Within r²SCAN, MgZn7O8 (Cm) is found to have a band edge's slope at 300 K (valence edge at a fixed lattice) of 0.18 meV/K, a band edge's zero point shift (valence edge at a fixed lattice) of 158 meV and a band edge's shift at 300 K (valence edge at a fixed lattice) of 185 meV. Within r²SCAN, Al4CO4 (Cmc21) is found to have a band edge's slope at 300 K (conduction edge at a fixed lattice) of -0.22 meV/K, a band edge's zero point shift (conduction edge at a fixed lattice) of -171 meV and a band edge's shift at 300 K (conduction edge at a fixed lattice) of -205 meV. Within r²SCAN, monoclinic Rb4AuICl2 (P2/m) is found to have a band edge's slope at 300 K (conduction edge at a fixed lattice) of -0.44 meV/K, a band edge's zero point shift (conduction edge at a fixed lattice) of -76 meV and a band edge's shift at 300 K (conduction edge at a fixed lattice) of -176 meV. chalcopyrite CuBSe2 (I-42d) was studied in r²SCAN, where its band edge's slope at 300 K (conduction edge at a fixed lattice) equals -0.22 meV/K, its band edge's zero point shift (conduction edge at a fixed lattice) equals -67 meV and its band edge's shift at 300 K (conduction edge at a fixed lattice) equals -109 meV. Ga4SiO8 (C2/m) was studied in r²SCAN, where its band edge's slope at 300 K (conduction edge at a fixed lattice) equals -0.27 meV/K, its band edge's zero point shift (conduction edge at a fixed lattice) equals -181 meV and its band edge's shift at 300 K (conduction edge at a fixed lattice) equals -222 meV. Within r²SCAN, monoclinic InSe is found to have a band edge's slope at 300 K (valence edge at a fixed lattice) of 0.18 meV/K, a band edge's zero point shift (valence edge at a fixed lattice) of 22 meV and a band edge's shift at 300 K (valence edge at a fixed lattice) of 63 meV. tetragonal LaVO4 (P4/nbm) was studied in r²SCAN, where its band edge's slope at 300 K (valence edge at a fixed lattice) equals 0.60 meV/K, its band edge's zero point shift (valence edge at a fixed lattice) equals 296 meV and its band edge's shift at 300 K (valence edge at a fixed lattice) equals 403 meV. orthorhombic Cu2ZnSiS4 was studied in r²SCAN, where its band edge's slope at 300 K (conduction edge at a fixed lattice) equals -0.25 meV/K, its band edge's zero point shift (conduction edge at a fixed lattice) equals -59 meV and its band edge's shift at 300 K (conduction edge at a fixed lattice) equals -106 meV. triclinic Ag2CdZn3Ga2S8 (P1) was studied in r²SCAN, where its band edge's slope at 300 K (valence edge at a fixed lattice) equals 0.15 meV/K, its band edge's zero point shift (valence edge at a fixed lattice) equals 54 meV and its band edge's shift at 300 K (valence edge at a fixed lattice) equals 80 meV. Within r²SCAN, tetragonal Zr3GeO8 (I-42m) is found to have a band edge's slope at 300 K (conduction edge at a fixed lattice) of -0.35 meV/K, a band edge's zero point shift (conduction edge at a fixed lattice) of -246 meV and a band edge's shift at 300 K (conduction edge at a fixed lattice) of -299 meV. Within r²SCAN, trigonal BaZnO2 (P3121) is found to have a band edge's slope at 300 K (conduction edge at a fixed lattice) of -0.37 meV/K, a band edge's zero point shift (conduction edge at a fixed lattice) of -134 meV and a band edge's shift at 300 K (conduction edge at a fixed lattice) of -203 meV. Within r²SCAN, triclinic Sr3Al4O9 (P-1) is found to have a band edge's slope at 300 K (valence edge at a fixed lattice) of 0.80 meV/K, a band edge's zero point shift (valence edge at a fixed lattice) of 455 meV and a band edge's shift at 300 K (valence edge at a fixed lattice) of 608 meV. Within r²SCAN, monoclinic Cu2CdGeSe3S (Cm) is found to have a band edge's slope at 300 K (conduction edge at a fixed lattice) of -0.06 meV/K, a band edge's zero point shift (conduction edge at a fixed lattice) of -15 meV and a band edge's shift at 300 K (conduction edge at a fixed lattice) of -27 meV. Within r²SCAN, monoclinic CaAl2O4 (P21/m) is found to have a band edge's slope at 300 K (conduction edge at a fixed lattice) of -0.25 meV/K, a band edge's zero point shift (conduction edge at a fixed lattice) of -297 meV and a band edge's shift at 300 K (conduction edge at a fixed lattice) of -333 meV. rhombohedral Mg3MoO6 (R3) was studied in r²SCAN, where its band edge's slope at 300 K (valence edge at a fixed lattice) equals 0.57 meV/K, its band edge's zero point shift (valence edge at a fixed lattice) equals 367 meV and its band edge's shift at 300 K (valence edge at a fixed lattice) equals 451 meV. high-temperature clinoenstatite (MgSiO3) (C2/c) was studied in r²SCAN, where its band edge's slope at 300 K (conduction edge at a fixed lattice) equals -0.32 meV/K, its band edge's zero point shift (conduction edge at a fixed lattice) equals -245 meV and its band edge's shift at 300 K (conduction edge at a fixed lattice) equals -291 meV. Within r²SCAN, CuAu-ordered GaAlAs2 (P-4m2) is found to have a band edge's slope at 300 K (valence edge at a fixed lattice) of 0.17 meV/K, a band edge's zero point shift (valence edge at a fixed lattice) of 29 meV and a band edge's shift at 300 K (valence edge at a fixed lattice) of 63 meV. 2H-MoTe2 was studied in r²SCAN, where its band edge's slope at 300 K (conduction edge at a fixed lattice) equals -0.18 meV/K, its band edge's zero point shift (conduction edge at a fixed lattice) equals -21 meV and its band edge's shift at 300 K (conduction edge at a fixed lattice) equals -59 meV. Within r²SCAN, monoclinic Li2SnO3 is found to have a band edge's slope at 300 K (valence edge at a fixed lattice) of 0.43 meV/K, a band edge's zero point shift (valence edge at a fixed lattice) of 421 meV and a band edge's shift at 300 K (valence edge at a fixed lattice) of 479 meV. tetragonal BaSr3Ti4O12 (I4mm) was studied in r²SCAN, where its band edge's slope at 300 K (valence edge at a fixed lattice) equals 0.06 meV/K, its band edge's zero point shift (valence edge at a fixed lattice) equals 224 meV and its band edge's shift at 300 K (valence edge at a fixed lattice) equals 219 meV. Within r²SCAN, cubic ordered In0.75Al0.25Sb (P-43m) is found to have a band edge's slope at 300 K (conduction edge at a fixed lattice) of -0.08 meV/K, a band edge's zero point shift (conduction edge at a fixed lattice) of -7 meV and a band edge's shift at 300 K (conduction edge at a fixed lattice) of -26 meV. Within r²SCAN, chalcopyrite GaSb0.5As0.5 is found to have a band edge's slope at 300 K (conduction edge at a fixed lattice) of -0.09 meV/K, a band edge's zero point shift (conduction edge at a fixed lattice) of -9 meV and a band edge's shift at 300 K (conduction edge at a fixed lattice) of -30 meV. Within r²SCAN, TiSnO4 (I41md) is found to have a band edge's slope at 300 K (valence edge at a fixed lattice) of 0.21 meV/K, a band edge's zero point shift (valence edge at a fixed lattice) of 236 meV and a band edge's shift at 300 K (valence edge at a fixed lattice) of 264 meV. monoclinic ordered Mg0.75Zn0.25O (Cm) was studied in r²SCAN, where its band edge's slope at 300 K (conduction edge at a fixed lattice) equals -0.24 meV/K, its band edge's zero point shift (conduction edge at a fixed lattice) equals -146 meV and its band edge's shift at 300 K (conduction edge at a fixed lattice) equals -186 meV. Within r²SCAN, tetragonal Cu2BeSnTe4 (I-4) is found to have a band edge's slope at 300 K (valence edge at a fixed lattice) of -0.01 meV/K, a band edge's zero point shift (valence edge at a fixed lattice) of 5 meV and a band edge's shift at 300 K (valence edge at a fixed lattice) of 1 meV. cubic Mg3N2 (Ia-3) was studied in r²SCAN, where its band edge's slope at 300 K (conduction edge at a fixed lattice) equals -0.15 meV/K, its band edge's zero point shift (conduction edge at a fixed lattice) equals -89 meV and its band edge's shift at 300 K (conduction edge at a fixed lattice) equals -110 meV. monoclinic PbTi2O6 (C2/m) was studied in r²SCAN, where its band edge's slope at 300 K (valence edge at a fixed lattice) equals 0.27 meV/K, its band edge's zero point shift (valence edge at a fixed lattice) equals 205 meV and its band edge's shift at 300 K (valence edge at a fixed lattice) equals 248 meV. Within r²SCAN, orthorhombic ordered Sn0.25Ge0.75O2 (Immm) is found to have a band edge's slope at 300 K (valence edge at a fixed lattice) of 0.21 meV/K, a band edge's zero point shift (valence edge at a fixed lattice) of 227 meV and a band edge's shift at 300 K (valence edge at a fixed lattice) of 254 meV. Within r²SCAN, orthorhombic PbTi2O5 (Pmmn) is found to have a band edge's slope at 300 K (conduction edge at a fixed lattice) of -0.29 meV/K, a band edge's zero point shift (conduction edge at a fixed lattice) of -222 meV and a band edge's shift at 300 K (conduction edge at a fixed lattice) of -276 meV. cubic ordered In0.125Ga0.875As (F-43m) was studied in r²SCAN, where its band edge's slope at 300 K (valence edge at a fixed lattice) equals 0.14 meV/K, its band edge's zero point shift (valence edge at a fixed lattice) equals 20 meV and its band edge's shift at 300 K (valence edge at a fixed lattice) equals 49 meV. Within r²SCAN, cubic ordered Mg0.25Zn0.75S (P-43m) is found to have a band edge's slope at 300 K (valence edge at a fixed lattice) of 0.22 meV/K, a band edge's zero point shift (valence edge at a fixed lattice) of 69 meV and a band edge's shift at 300 K (valence edge at a fixed lattice) of 109 meV. tetragonal ordered Ge0.25Si0.75 (P-4m2) was studied in r²SCAN, where its band edge's slope at 300 K (valence edge at a fixed lattice) equals 0.12 meV/K, its band edge's zero point shift (valence edge at a fixed lattice) equals 29 meV and its band edge's shift at 300 K (valence edge at a fixed lattice) equals 51 meV.